Simulation summary

## bare Al(111), ordered monolayer of the phosphonic acid C18H39O3P (R-PO(OH)2 → RPO3H* + ½ H2, R = octadecyl), 4.15 molecules per nm², 2 per cell
rev-vdW-DF2 results
remark: not checked against measurements
bare-substrate work function: 4.25 eV